| compound | space group | theory | remark | formation energy from the elements [eV atom⁻¹] |
|---|---|---|---|---|
| In6NSb5 | Pmmm | PBEsol | - | 0.26 |
| Rb2Cu6SnGe | R3m | revTPSS | doubtful: it includes the strain energy of another functional's geometry | 0.32 |
| Ti8W | I4/mmm | PBEsol | - | 0.07 |
| Mg2TiGeO6 | C2/m | RPA@r2SCAN | - | -2.68 |
| Al2GaSb2As | I4mm | PBEsol | - | -0.01 |
| Cu2ZnGeTe4 | Aem2 | vdW-DF2 | doubtful: it includes the strain energy of another functional's geometry | -0.12 |
| In2PAs | P4/mmm | PET-MAD-S 1.6 (machine-learned potential) | - | -0.11 |
| Nb2V2Si4As3P | I4mm | HSE06 | - | -0.62 |
| Nb3CrAl2C2 | P3m1 | SevenNet-0 (machine-learned potential) | - | -0.47 |
| ZrAgAl | P-62m | LDA | doubtful: it includes the strain energy of another functional's geometry | -0.31 |
| Ru3Te4 | R-3m | r2SCAN+rVV10 | - | 0.04 |
| IBr3 | P-1 | vdW-DF-cx | doubtful: it includes the strain energy of another functional's geometry | -0.40 |
| Cs2TeO4 | I4/mmm | r2SCAN | - | -1.49 |
| Ni2AuIn | Pm-3m | HSE06 | doubtful: it includes the strain energy of another functional's geometry | -0.08 |
| Ca4RhSn3 | Pmm2 | AM05 | doubtful: it includes the strain energy of another functional's geometry | -0.55 |
| Ni4InSn2Sb | Pmm2 | HSE06 | - | -0.17 |
| Ba2GaSbO6 | Fm-3m | r2SCAN | - | -2.48 |
| Sc3Cu2Li | P4/mmm | LDA | - | -0.12 |
| VFeIrNi | Pmmm | MACE-MPA-0 (machine-learned potential) | - | -0.32 |
| RuCo2PdNi4 | Pmmm | PBEsol | - | 0.10 |
| LuTe | P-6m2 | SCAN | - | -1.18 |
| Ti2Sn2S7Se | P3m1 | LDA | doubtful: it includes the strain energy of another functional's geometry | -0.91 |
| Na2ZnSiSe4 | I-4 | AM05 | doubtful: it includes the strain energy of another functional's geometry | -0.79 |
| A15 Ti3Au | - | vdW-DF2 | - | -0.28 |